Computed values

We ran r2SCAN on Pd3Pt2Al (space group Cmmm, orthorhombic) and found that its mean Bader basin volume (Pd) is 15.3 Å³, its mean Bader basin volume (Pt) is 18.2 Å³ and its mean Bader basin volume (Al) is 5.8 Å³.
When Fe3Ni7 (space group C2/m, monoclinic) is calculated with r2SCAN, the mean Bader basin volume (Fe) is 10.3 Å³ and the mean Bader basin volume (Ni) is 11.2 Å³.
When Ra2Ti6O11N2 (space group Cm, monoclinic) is calculated with r2SCAN, the mean Bader basin volume (Ra) is 27.0 Å³, the mean Bader basin volume (Ti) is 7.1 Å³, the mean Bader basin volume (O) is 13.7 Å³ and the mean Bader basin volume (N) is 13.4 Å³.
When K3SnF9 (space group C2/c, monoclinic) is calculated with r2SCAN, the mean Bader basin volume (K) is 19.3 Å³, the mean Bader basin volume (Sn) is 9.3 Å³ and the mean Bader basin volume (F) is 16.3 Å³.
We ran r2SCAN on Sc2PtSi (space group Amm2, orthorhombic) and found that its mean Bader basin volume (Sc) is 11.1 Å³, its mean Bader basin volume (Pt) is 28.3 Å³ and its mean Bader basin volume (Si) is 23.8 Å³.
We ran r2SCAN on CdUTiO6 (space group P-31c, trigonal) and found that its mean Bader basin volume (Cd) is 14.9 Å³, its mean Bader basin volume (U) is 14.4 Å³, its mean Bader basin volume (Ti) is 6.9 Å³ and its mean Bader basin volume (O) is 13.6 Å³.
When MgAl (space group Cmcm, orthorhombic) is calculated with r2SCAN, the mean Bader basin volume (Mg) is 7.5 Å³ and the mean Bader basin volume (Al) is 31.1 Å³.
We ran r2SCAN on Ba5Ga2Al3Sn (space group P-6m2, hexagonal) and found that its mean Bader basin volume (Ba) is 30.4 Å³, its mean Bader basin volume (Ga) is 34.6 Å³, its mean Bader basin volume (Al) is 22.4 Å³ and its mean Bader basin volume (Sn) is 59.0 Å³.
We ran r²SCAN+U on BaPuBr6 (space group R-3, rhombohedral) and found that its mean Bader basin volume (Ba) is 29.7 Å³, its mean Bader basin volume (Pu) is 19.3 Å³ and its mean Bader basin volume (Br) is 42.4 Å³.
When LaYCo (space group Cm) is calculated with r2SCAN, the mean Bader basin volume (La) is 29.6 Å³, the mean Bader basin volume (Y) is 24.3 Å³ and the mean Bader basin volume (Co) is 26.5 Å³.
When SrAgAuZn2 (space group Imm2, orthorhombic) is calculated with r2SCAN, the mean Bader basin volume (Sr) is 19.2 Å³, the mean Bader basin volume (Ag) is 22.6 Å³, the mean Bader basin volume (Au) is 28.2 Å³ and the mean Bader basin volume (Zn) is 18.5 Å³.
When TiV2MoO6 (space group R3) is calculated with r²SCAN+U, the mean Bader basin volume (Ti) is 7.0 Å³, the mean Bader basin volume (V) is 8.6 Å³, the mean Bader basin volume (Mo) is 12.1 Å³ and the mean Bader basin volume (O) is 11.9 Å³.
When ScZrNi2Sn2 (space group R3m, rhombohedral) is calculated with r2SCAN, the mean Bader basin volume (Sc) is 11.6 Å³, the mean Bader basin volume (Zr) is 15.1 Å³, the mean Bader basin volume (Ni) is 18.0 Å³ and the mean Bader basin volume (Sn) is 26.2 Å³.
When V2Mo3Cr4 (space group P-3m1, trigonal) is calculated with r2SCAN, the mean Bader basin volume (V) is 10.9 Å³, the mean Bader basin volume (Mo) is 16.9 Å³ and the mean Bader basin volume (Cr) is 12.5 Å³.
We ran r2SCAN on Mg3RuPd2In3 (space group P-62m, hexagonal) and found that its mean Bader basin volume (Mg) is 6.4 Å³, its mean Bader basin volume (Ru) is 23.7 Å³, its mean Bader basin volume (Pd) is 27.8 Å³ and its mean Bader basin volume (In) is 22.7 Å³.
We ran r²SCAN+rVV10 on La2RhS (space group Cmcm, orthorhombic) and found that its mean Bader basin volume (La) is 22.3 Å³, its mean Bader basin volume (Rh) is 26.8 Å³ and its mean Bader basin volume (S) is 27.3 Å³.